First-principles data

α-ferric oxide | r²SCAN+U | crystal density: 5.23 g cm⁻³ | decomposition energy (negative if stable): -110 meV atom⁻¹ [observed: density = 5.26 g/cm³ (hematite, specific gravity)]
ZrNb2Fe4Co (R3m), (01-12) surface | r²SCAN | surface formation energy: 2.5 J/m2
Sc2IrO5 (P2/m) | r²SCAN | formation energy per atom: -2.7 eV/atom
MgSbTe (Pm) | r²SCAN+rVV10 | formation energy per atom: -0.7 eV/atom
hexagonal VPdAs (P-62m, No. 189) | r²SCAN | compression modulus: 139 GPa
trigonal NiGe3 (P-3m1, No. 164) | r²SCAN | average volume per atom: 17 Å³/atom
tetragonal Ni2Pd6Te (I4/mmm, No. 139) | GGA-PBEsol (remark: the magnetic order is undecided) | magnetic moment: 0.3 μB per atom
antifluorite diiridium phosphide, (100) face | r²SCAN | surface formation energy: 2.0 J/m2
Ga2SiO5 (Pnma) | r²SCAN | magnetic moment: 0.0 μB per atom
defect chalcopyrite zinc thiogallate | r²SCAN, harmonic | lowest optical phonon frequency ω_opt(Γ) in r2SCAN (< 0 if imaginary): 110 cm-1 | highest Γ-point phonon frequency without LO-TO splitting (r2SCAN): 366 cm-1 | minimum r2SCAN phonon frequency at cell-doubling zone-boundary points (negative if imaginary): 63 cm-1 | most negative vibrational frequency with the r2SCAN meta-GGA (0 if all frequencies are real): 0 cm-1 | highest frequency in the r²SCAN phonon dispersion: 396 cm-1 | average phonon frequency ⟨ω⟩ calculated with r2SCAN: 228 cm-1
Co2Sb2O5 (P41212) | r²SCAN+U+rVV10 | max. atomic moment: 2.53 μ_B | volume magnetization μ_0M: 0.00 T | energy gain of the FM state over the most stable alternative spin configuration: -28 meV per magnetic atom
orthorhombic Zn2CoF6 (Cmmm, No. 65) | r²SCAN+U | formation energy per atom: -2.5 eV/atom
tetragonal K2HgSnTe4 (I-42m, No. 121) | r²SCAN+rVV10 | formation energy per atom: -0.7 eV/atom
Hg4SiO4 (I41/a) | r²SCAN+rVV10 | average volume per atom: 17 Å³/atom
orthorhombic TiCr2In (Pmma, No. 51) | r²SCAN | crystal density: 6.80 g cm⁻³ | decomposition energy (negative if stable): 93 meV atom⁻¹ | crystal binding energy relative to isolated atoms: 3.55 eV/atom | electronic density of states at the Fermi level N(E_F): 0.34 per eV per atom
tetragonal NaSrMgBiTe (P4/nmm, No. 129), (111) face | r²SCAN+rVV10 | surface formation energy: 0.6 J/m2
triclinic Fe3In2O6 (P-1, No. 2) | r²SCAN+U | crystal density: 6.15 g cm⁻³ | decomposition energy (negative if stable): 87 meV atom⁻¹
Cr2Mo2Te5 (P-1) | r²SCAN+rVV10 | average volume per atom: 25 Å³/atom
orthorhombic VRuAs (Pnma, No. 62) | r²SCAN | max. atomic moment: 1.82 μ_B | volume magnetization μ_0M: 0.00 T | absolute value of the spin polarization at E_F: 0.00 % | energy gain of the FM state over the most stable alternative spin configuration: -98.8 meV per magnetic atom
cubic Sr2CoPd6 (Fm-3m, No. 225), (111) face | r²SCAN | workfunction: 3.8 eV
orthorhombic Ta3Ru5 (Cmmm, No. 65) | r²SCAN | average volume per atom: 15 Å³/atom
trigonal MnCr2O8 (P-3, No. 147) | r²SCAN+U+rVV10 | compression modulus: 31 GPa
VO (C2/m), (20-1) surface | r²SCAN | surface formation energy: 1.4 J/m2
hulsite (Fe3O2(BO3)) | r²SCAN+U | formation energy per atom: -1.9 eV/atom